| Crystal | Space group | System | Functional | Remark | Result |
|---|---|---|---|---|---|
| MgHgZn3Te5 | Imm2, orthorhombic | - | GGA-PBEsol | - | hole effective mass m_h* harmonically averaged over directions 0.191 m_e |
| W6Ni7 | R-3m, rhombohedral | - | r²SCAN-L | doubtful: it includes the strain energy of another functional's geometry | enthalpy of formation 0.00 eV/atom |
| gold(III) chloride | P2_1/c, monoclinic | uniaxial strain ε = -1% along [100] | HSEsol | - | calculated energy band gap 2.52 eV |
| MnZn | P4/mmm, tetragonal | - | r²SCAN | doubtful | total magnetic moment per atom 1.88 μB per atom |